Calculations on the reaction Al(CH3)2Cl* → Al(CH3)Cl* + CH3* on Al/Ni-terminated NiAl(110) precovered with 3.2 CH2CHCH2 per nm² (cell cross-section 0.94 nm^2) with RPBE//rev-vdW-DF2 (remark: the barrier may be too high, as the path starts above the reactants' lowest state; the saddle has no imaginary mode on a rigid slab; the reactant is unbound in this method, so this means little) yield an activation barrier from the adsorbed reactant of 0.69 eV. With RPBE//r2SCAN+rVV10, we obtain for the reaction Cl(g) → Cl(surface) on initially bare Si0.5Ge0.5(100)-p(2×2) with buckled dimers after adsorption of 3.3 Cl per nm² (1.23 nm^2 surface supercell) (remark: r2SCAN+rVV10 missed its lab check on metals; one random arrangement of the alloy) a mean reaction energy (from zero up to this coverage) of -3.46 eV. Calculations on a Ni interstitial in wurtzite BeO (in the lowest-energy configuration along its migration path) with GGA-PBEsol (remark: a rival form or path lies close; not checked against measurements) yield a relaxation volume (charge 0) of 16.9 Å³. With harmonic transition-state theory on RPBE//rev-vdW-DF2, we obtain for the reaction Al(CH3CH(CH2)CH3)I2* → Al(CH3CH(CH2)CH3)I* + I* on Al-terminated D023-ZrAl3(110) (remark: no saddle was found on the path; a reactant or product has no intact minimum) a log10 of the backward rate constant in s⁻¹ (300 °C, per site at unit coverages) of 8.9.